According to EAM (force field), tetragonal Co4AgTi5 [P4/mmm] (remark: doubtful: it relaxed to a cell whose proportions differ from the given one's by over 8%) has an average volume per atom of 14.9 Å³/atom.
According to SCAN, tetragonal PbZnTe2 [P4/mmm] has a near-Fermi-level density of states (DOS, window half-width ≈ 0.2 eV) of 0.272 states/eV per atom and an average vF of 6.367 10⁵ m/s.
At the vdW-DF level, hexagonal SrNiO3 [P63/mmc] (at 3 GPa) shows a calculated VBM–CBM gap of 1.01 eV.
According to r²SCAN+D3(BJ), trigonal Zr3SSe3Te2 [P3m1] has an average volume per atom of 26.8 Å³/atom.
At the r²SCAN level, NbPd2 [Immm] (+1.2% biaxial strain in the (001) plane) shows a lattice parameter along the a axis of 2.865 Å, a unit-cell parameter b of 3.971 Å, a lattice parameter c of 8.335 Å, a crystallographic density Dx of 10.71 g/cm^3, a mean nearest-neighbour (NN) spacing of 2.777 Å and a minimum first-shell distance around Nb of 2.777 Å.
At the r²SCAN level, orthorhombic Ba3ZrTi2O9 [Pmm2] (at p = 3 GPa) shows an average volume per atom of 13.4 Å³/atom.
At the rev-vdW-DF2 level, IrSeF [P3m1] (on the lattice of IrSF) shows a modulus of rigidity (Hill average) of 34.72 GPa, a VRH Young's modulus of 92.95 GPa, an elastic constant C11 of 199.4 GPa, an elastic constant C12 of 85.67 GPa and an elastic constant C13 of 70.81 GPa.
At the r²SCAN+rVV10 level, orthorhombic V6MoMn [Cmmm] shows a near-Fermi-level density of states (DOS, window half-width ≈ 0.2 eV) of 1.077 states/eV per atom.
At the SCAN level, orthorhombic CsLuCdS3 [Cmcm] shows a directional harmonic mean hole mass ⟨1/mh*⟩⁻¹ of 0.737 m₀.
According to EAM (force field), rhombohedral CoAg6 [R-3m] has an average volume per atom of 16.8 Å³/atom.
At the HSE06 level, tetragonal Bi3O4At [P4/mmm] shows a calculated VBM–CBM gap of 1.25 eV.
According to HSE06, tetragonal Ba3NaMg4 [P4/mmm] (in the unit cell of Ba3SrMg4) has a calculated VBM–CBM gap of 0.00 eV.
At the PBEsol+SOC level, HfNb2Cu [P4/mmm] shows a near-Fermi-level density of states (DOS, window half-width ≈ 0.2 eV) of 0.902 states/eV per atom.
At the PET-MAD-S 1.6 (machine-learned potential) level, tetragonal K4Cd4As2BiSb [I4mm] shows a modulus of rigidity (Hill average) of 14.96 GPa, a VRH Young's modulus of 37.45 GPa, an elastic constant C11 of 46.47 GPa, an elastic constant C12 of 17.01 GPa, an elastic constant C13 of 15.21 GPa and an elastic constant C33 of 39.46 GPa.
At the vdW-DF-cx level, rhombohedral Mg3RhO6 [R-3] (remark: doubtful: a missing or small moment may come from starting with too little spin, or none) shows a calculated VBM–CBM gap of 0.00 eV.
According to PBEsol, MgSc2Ir [P4/mmm] (+1% biaxial strain in the (110) plane) has a near-Fermi-level density of states (DOS, window half-width ≈ 0.2 eV) of 0.616 states/eV per atom, an average vF of 3.957 10⁵ m/s, an energy relative to the unstrained structure of 1.245 meV per atom and an average in-plane stress (tensile positive) of 1.096 GPa.